DFT results

[PBE] chalcopyrite MgSiAs₂, neutral interstitial H (Hᵢ), 32-atom host supercell, chemical potentials taken from the elemental phases: formation energy = 1.70 eV
[r2SCAN+D3(BJ)] Te₆O₁₁Br₂ (space group Cmcm, no. 63), neutral O vacancy (V_{O}) (site 1 of 4), 38-atom host supercell, chemical potentials taken from the elemental phases (remark: doubtful: it includes the strain energy of another functional's geometry): formation energy = 2.89 eV
[MACE-MPA-0 (machine-learned potential)] hexagonal LaCl3 (space group P63/m), neutral O interstitial, 24-atom cell, La-rich: formation energy = 0.24 eV
[PBEsol] delafossite AlAuO₂ (space group R-3m, no. 166), neutral Al-on-Au antisite defect (Al_{Au}), 28-atom host supercell, chemical potentials taken from the elemental phases: formation energy = -1.93 eV
[rev-vdW-DF2] Pb₄SnS₃Te₂ (space group Cm, no. 8), neutral Pb vacancy (V_{Pb}) (site 1 of 4), 30-atom host supercell, chemical potentials taken from the elemental phases: formation energy = 1.81 eV
[PBE] ordered Zr₀.₅Ti₀.₅N (space group Amm2, no. 38), neutral N vacancy (V_{N}) (site 2 of 6), 24-atom host supercell, chemical potentials taken from the elemental phases: formation energy = 2.85 eV
[PBE] WNbTe₄ (space group P-6m2, no. 187), neutral Nb vacancy (V_{Nb}), 24-atom host supercell, chemical potentials taken from the elemental phases (remark: doubtful: it includes the strain energy of another functional's geometry): formation energy = 2.25 eV
[PBE+D4] AlGaInAs₃ (space group P3m1, no. 156), neutral In-on-As antisite defect (In_{As}) (next to 1 Al and 3 In), 24-atom host supercell, chemical potentials taken from the elemental phases (remark: doubtful): formation energy = 2.07 eV
[PBE+D4] Rb (space group P1), neutral Rb vacancy (site 1 of 8), 24-atom cell, from the pure elements: formation energy = 0.28 eV
[r2SCAN+D3(BJ)] NbHfS₄ (space group P-3m1, no. 164), neutral S vacancy (V_{S}) (next to 3 Hf), 24-atom host supercell, chemical potentials taken from the elemental phases: formation energy = 4.36 eV
[rev-vdW-DF2] MoSeTe (space group P-6m2, no. 187), neutral Mo-on-Te antisite defect (Mo_{Te}), 24-atom host supercell, chemical potentials taken from the elemental phases: formation energy = 3.86 eV
[PBEsol] ordered Ta₀.₂Nb₀.₈N (space group P-6m2, no. 187), neutral Ta-on-Nb antisite defect (Ta_{Nb}) (site 1 of 2), 40-atom host supercell, chemical potentials taken from the elemental phases: formation energy = 0.03 eV
[PET-OMAD-S (machine-learned potential)] TiTaSi4 (space group Amm2), neutral Si vacancy (site 3 of 4), 30-atom cell, from the pure elements: formation energy = 1.06 eV
[PBE+D3(BJ)] Ti₂Hf₃Se₆Te₄ (space group P3m1, no. 156), neutral Hf vacancy (V_{Hf}) (site 3 of 3), 45-atom host supercell, chemical potentials taken from the elemental phases: formation energy = 4.37 eV
[LDA] ordered Sn₀.₅Si₀.₅S₂ (space group P-4m2, no. 115), neutral Si-on-S antisite defect (Si_{S}) (next to 2 Si), 24-atom host supercell, chemical potentials taken from the elemental phases: formation energy = 2.84 eV
[PBEsol] ordered In₀.₂Ga₀.₈N (space group I-4, no. 82), neutral N vacancy (V_{N}) (next to 4 Ga), 30-atom host supercell, chemical potentials taken from the elemental phases: formation energy = 3.71 eV